Formula, System, Method, Remark, Result
gas-phase reaction Se(NHMe)2 → Se(NHMe) + NHMe, -, PBE0-D3(BJ), not checked against measurements, "bond dissociation enthalpy, ΔH_298 200.6 kJ/mol; ΔS(298 K, 1 bar) for the reaction 188 J/(mol K)"
Pca21-phase ZrO₂ doped with 6.25% La and 6.25% Gd (cation-site basis) and containing 3.12% compensating O vacancies (O-site basis), "no applied stress, random alloy modelled by one Zr₂₈La₂Gd₂O₆₂ SQS, single-domain, axis convention: 1 the longest axis, 3 parallel to P on the fluorite-referenced branch", PBEsol, "not checked against measurements; the polar phase is strongly distorted; uncertain, as one strain is very soft; functionals disagree widely", piezoelectric strain constant d33 3.1 pm/V